Simulation summary

| crystal | symmetry | theory | rigidity modulus [GPa] | elastic modulus (E) [GPa] |
|---|---|---|---|---|
| rhombohedral NaTe₂Y | R3̄m | GGA-PBE | 17.9 | 45 |
| Sr3BiN | Pm-3m | r²SCAN | 40.2 | 94 |
| trigonal C₆I₂Se₂Sr₃ | P3̄m1 | r2SCAN+rVV10 | 24.5 | 63.7 |
| monoclinic Al₂Br₆ClLi | P2₁ | r2SCAN+rVV10 | 5 | 13 |
| orthorhombic GeRhZr | Pnma | r²SCAN | 86 | 223 |
| cubic F₆GeTl₂ | Fm3̄m | r2SCAN+rVV10 | 7 | 20 |
| EuOs4B4 | P42/n | r²SCAN | 111 | 292 |
| monoclinic Cd₂O₁₇P₆ | P2₁/c | r2SCAN+rVV10 | 26 | 65 |
| HfOs3 | Pm-3m | GGA-PBE | 114.1 | 302 |
| cubic Nb₉Os₃Ru₄ | Pm3̄m | GGA-PBE | 56.7 | 158 |
| Re4OsAl3 | P4/mmm | r²SCAN | 144.2 | 366 |
| ScZrAl4 | F-43m | r²SCAN | 95 | 221 |